AgPb2Br5 (space group C2/c) | LDA (remark: doubtful: it includes the strain energy of another functional's geometry) | ΔEf: -1.1 eV atom⁻¹
AlGa2InN2P2 (space group Pm, #6) | r²SCAN | ΔEf: -0.4 eV atom⁻¹
GeSSe (space group Pmn21, #31) | rVV10 | ΔEf: -0.2 eV atom⁻¹
AgPt2Ru (space group P4/mmm, #123) | optPBE-vdW | ΔEf: 0.0 eV atom⁻¹
Bi3Cd2Mg2K (space group R-3m, #166) | PET-OMat-S (machine-learned potential) | ΔEf: -0.2 eV atom⁻¹
YLuZrP3 (space group Cmcm) | LDA (remark: doubtful: it includes the strain energy of another functional's geometry) | ΔEf: -1.6 eV atom⁻¹
K2RbCsI4 (space group P2/m, #10) | SevenNet-l3i5 (machine-learned potential) | ΔEf: -1.6 eV atom⁻¹
Hf2LaKO6 (space group P4/mmm, #123) | r²SCAN | ΔEf: -3.6 eV atom⁻¹